First-principles data

compound	space group	system	method	remark	surface energy [J/m2]
intermetallic Zr2NiZnAl2(010) surface	C2/m, no. 12	7.6 Å thick	PBEsol	-	1.93
phenacite-type trigermanium tetranitride(0001) surface	-	4.7 Å thick	WC	doubtful: it includes the strain energy of another functional's geometry	2.21
hafnium tin oxide HfSnO4	P-421m, no. 113	(100)-oriented surface, 9.7 Å thick	r2SCAN	doubtful: it includes the strain energy of another functional's geometry	1.52
ZrGeO4 (zirconium orthogermanate)	I41/a, no. 88	(001)-oriented surface, 10.5 Å thick	PBE+rVV10L	doubtful: it includes the strain energy of another functional's geometry	1.08